DFT results

We ran hybrid DFT (HSE06) on Sc2GaN3 in P-3m1 (lattice parameters set to Sc2InN3 values) and found that its calculated band gap is 1.98 eV.

When ZrGe3Si2N8 in C2 is calculated with HSE06@PBE, the calculated band gap is 3.07 eV.

When ZnSnO3 (zinc tin trioxide) in Pnma is calculated with DFT (PBE), the energy relative to the R32 structure is 22.93 meV/atom.

When MoCrSb4 in P2/m ((001) in-plane biaxial strain of -1%) is calculated with DFT (PBEsol), the magnetic moment is 0.00 μB/atom.